Crystal  Symmetry  Theory  Result
Ti3VTe6  R-3  r2SCAN+rVV10  minimum V–Te interatomic distance 2.76 Å; minimum Ti–Te interatomic distance 2.78 Å
Cs3La2CeTe6  C2/m  r2SCAN+rVV10  minimum Ce–Te interatomic distance 3.22 Å; minimum La–Te interatomic distance 3.25 Å; minimum Cs–Te interatomic distance 3.81 Å
YCuBi2  P4/nmm  r2SCAN+rVV10  minimum Cu–Bi interatomic distance 2.74 Å; dNN(Bi–Bi) 3.17 Å; minimum Y–Cu interatomic distance 3.22 Å
YSc2Ag  P4mm  DFT (r2SCAN)  minimum Sc–Ag interatomic distance 2.91 Å; minimum Y–Ag interatomic distance 3.17 Å; dNN(Sc–Sc) 3.27 Å
LiSr2InGe2  Pnma  DFT (r2SCAN)  minimum Li–Ge interatomic distance 2.80 Å; minimum In–Ge interatomic distance 2.89 Å; minimum Sr–Ge interatomic distance 3.20 Å
Gd2NBr3  P-1  r2SCAN+rVV10  minimum Gd–N interatomic distance 2.23 Å; minimum Gd–Br interatomic distance 2.83 Å
YCu8Zn3  P3m1  DFT (r2SCAN)  dNN(Cu–Cu) 2.38 Å; minimum Cu–Zn interatomic distance 2.68 Å; minimum Y–Cu interatomic distance 2.86 Å
Gd2MgGe2  P4/mbm  DFT (r2SCAN)  dNN(Ge–Ge) 2.53 Å; minimum Mg–Ge interatomic distance 2.90 Å; minimum Gd–Ge interatomic distance 2.99 Å
FeAlIrO6  P-31c  r2SCAN+U  minimum Al–O interatomic distance 1.89 Å; minimum Ir–O interatomic distance 1.92 Å; minimum Fe–O interatomic distance 2.04 Å
Tl3Bi2CrTe6  C2/m  r2SCAN+rVV10  minimum Cr–Te interatomic distance 2.81 Å; minimum Bi–Te interatomic distance 3.12 Å; minimum Tl–Te interatomic distance 3.34 Å
Ag6SeF5  C2/m  DFT (r2SCAN)  minimum Ag–F interatomic distance 2.27 Å; minimum Ag–Se interatomic distance 2.56 Å
Ba(PF6)Cl  R3m  DFT (r2SCAN)  minimum P–F interatomic distance 1.61 Å; minimum Ba–F interatomic distance 2.73 Å; minimum Ba–Cl interatomic distance 3.10 Å
CaRhAs2  Pnma  DFT (r2SCAN)  minimum Rh–As interatomic distance 2.44 Å; dNN(As–As) 2.55 Å; minimum Ca–As interatomic distance 2.98 Å
HgN2I2  C2/m  r2SCAN+rVV10  dNN(N–N) 1.09 Å; minimum Hg–I interatomic distance 2.98 Å
In8Sn  I4/mmm  DFT (r2SCAN)  dNN(In–In) 3.17 Å; minimum In–Sn interatomic distance 3.17 Å
ordered CaMg0.5Zn0.5Bi2  I-4m2  r2SCAN+rVV10  minimum Mg–Bi interatomic distance 2.92 Å; minimum Zn–Bi interatomic distance 2.92 Å; dNN(Bi–Bi) 3.17 Å; minimum Ca–Bi interatomic distance 3.36 Å
Nb4CoAs  P4/mcc  DFT (r2SCAN)  dNN(As–As) 2.54 Å; dNN(Co–Co) 2.54 Å; minimum Nb–Co interatomic distance 2.57 Å
Sc2NbGe2  P4/mbm  DFT (r2SCAN)  dNN(Ge–Ge) 2.60 Å; minimum Sc–Ge interatomic distance 2.73 Å; minimum Nb–Ge interatomic distance 2.74 Å
Co2AuSi4  R-3m  DFT (r2SCAN)  minimum Co–Si interatomic distance 2.28 Å; minimum Co–Au interatomic distance 2.55 Å
C20H16Cl6N4O4  P-1  r2SCAN+rVV10  minimum H–N interatomic distance 1.07 Å; minimum C–H interatomic distance 1.08 Å; minimum C–O interatomic distance 1.24 Å; minimum C–N interatomic distance 1.29 Å; dNN(C–C) 1.37 Å; minimum C–Cl interatomic distance 1.73 Å
C13H10BrNO  P-1  r2SCAN+rVV10  minimum H–N interatomic distance 1.02 Å; minimum C–H interatomic distance 1.08 Å; minimum C–O interatomic distance 1.23 Å; dNN(C–C) 1.39 Å; minimum C–Br interatomic distance 1.90 Å
Co2MnS4  Imma  DFT (r2SCAN)  minimum Co–S interatomic distance 2.20 Å; minimum Mn–S interatomic distance 2.37 Å
BaMn2Fe4O11  Cc  r2SCAN+U  minimum Fe–O interatomic distance 1.84 Å; minimum Mn–O interatomic distance 1.89 Å; minimum Ba–O interatomic distance 2.79 Å
Ag4Au3Ga  Immm  DFT (r2SCAN)  minimum Ag–Au interatomic distance 2.79 Å; minimum Au–Ga interatomic distance 2.79 Å; dNN(Ag–Ag) 2.82 Å